First-principles data

1. neutral aqueous hydrolysis of the Si–N linkage in a Si(OSiH3)(NH2)2-NHSiH3 cluster representing silicon oxynitride, microsolvated by 3 additional waters, in pure water, associative channel: r2SCAN-D4/SMD//B3LYP-D4 (remark: this method missed its lab check) ΔG of the product complex vs. separated reactants (25 °C) -44.9 kJ/mol
2. the aqueous cleavage of the Si-N bond of Si(OH)3-N(SiH3)2 (a cluster model of silicon nitride) by water (helped by H2SO4), 3 further explicit waters, etchant at 1 mol/L, its parts already together, associative path: PBE0-D3(BJ)/SMD//B3LYP-D4 (remark: this method missed its lab check) ΔG of the product complex vs. separated reactants (25 °C) -5.5 kJ/mol
3. aqueous cleavage of the Si-H bond of Si(SiH3)(PH2)(OH)-H (a cluster model of silicon with phosphorus) by OH⁻, associative pathway, 3 additional explicit waters, etchant concentration 1 mol/L: LC-ωPBE-D3(BJ)/SMD//B3LYP-D4 (remark: this method missed its lab check) ΔG of the product complex vs. separated reactants (25 °C) -82.2 kJ/mol
4. Si–N bond cleavage by F⁻ in the silicon nitride cluster model Si(NH2)3-NH2 in aqueous solution, associative pathway, 3 additional explicit waters, etchant concentration 1 mol/L: ωB97M-V/C-PCM//B3LYP-D4 (remark: this method missed its lab check) ΔG of the product complex vs. separated reactants (25 °C) 9.4 kJ/mol